When MgHF$_{3}$ [P2$_{1}$/m] is calculated with r2SCAN+rVV10, the monolayer thickness t (top to bottom atomic plane) is 3.09 Å, the interlayer d-spacing of the bulk is 4.69 Å and the closest interlayer contact distance is 2.61 Å.
When Pb2CdO2ICl [Cm] is calculated with r2SCAN+rVV10, the monolayer thickness t (top to bottom atomic plane) is 4.11 Å, the interlayer d-spacing of the bulk is 6.80 Å and the closest interlayer contact distance is 3.72 Å.
We ran r2SCAN+rVV10 on ZrGeTe$_{3}$Se [Cmc2$_{1}$] and found that its monolayer thickness t (top to bottom atomic plane) is 7.47 Å, its interlayer d-spacing of the bulk is 7.93 Å and its closest interlayer contact distance is 3.84 Å.
We ran r2SCAN+U+rVV10 on LiVCl4 [P-1] and found that its monolayer thickness t (top to bottom atomic plane) is 2.76 Å, its layer strain upon isolation from the bulk is 0.0 %, its interlayer d-spacing of the bulk is 5.71 Å and its closest interlayer contact distance is 3.65 Å.
When C14H16MnN2O6 [P21/c] is calculated with r2SCAN+rVV10, the monolayer thickness t (top to bottom atomic plane) is 11.33 Å, the interlayer d-spacing of the bulk is 9.66 Å and the closest interlayer contact distance is 2.33 Å.
We ran r2SCAN+rVV10 on SbTe5 [P2/m] and found that its monolayer thickness t (top to bottom atomic plane) is 3.70 Å, its interlayer d-spacing of the bulk is 6.03 Å and its closest interlayer contact distance is 3.31 Å.
When MgCd2Br6 [C2/m] is calculated with r2SCAN+rVV10, the monolayer thickness t (top to bottom atomic plane) is 3.17 Å, the layer strain upon isolation from the bulk is 0.0 %, the interlayer d-spacing of the bulk is 6.30 Å and the closest interlayer contact distance is 3.87 Å.
When V$_{2}$O$_{5}$ (vanadium(V) oxide) [Pnma] is calculated with r2SCAN+rVV10, the monolayer thickness t (top to bottom atomic plane) is 4.82 Å, the interlayer d-spacing of the bulk is 4.92 Å and the closest interlayer contact distance is 2.61 Å.
We ran r2SCAN+rVV10 on Sr$_{2}$NiPd [R3m] and found that its monolayer thickness t (top to bottom atomic plane) is 3.87 Å, its layer strain upon isolation from the bulk is 1.0 %, its interlayer d-spacing of the bulk is 7.87 Å and its closest interlayer contact distance is 4.59 Å.
When Pu$_{3}$BrCl$_{7}$ [P3m1] is calculated with r2SCAN+rVV10, the monolayer thickness t (top to bottom atomic plane) is 3.19 Å, the interlayer d-spacing of the bulk is 5.89 Å and the closest interlayer contact distance is 3.66 Å.
We ran r2SCAN+rVV10 on Pt$_{2}$IrTe$_{6}$ [C2/m] and found that its monolayer thickness t (top to bottom atomic plane) is 2.91 Å, its interlayer d-spacing of the bulk is 5.91 Å and its closest interlayer contact distance is 3.81 Å.
We ran r2SCAN+rVV10 on ZrTaS4 [C2/m] and found that its monolayer thickness t (top to bottom atomic plane) is 3.00 Å, its layer strain upon isolation from the bulk is 0.0 %, its interlayer d-spacing of the bulk is 5.90 Å and its closest interlayer contact distance is 3.51 Å.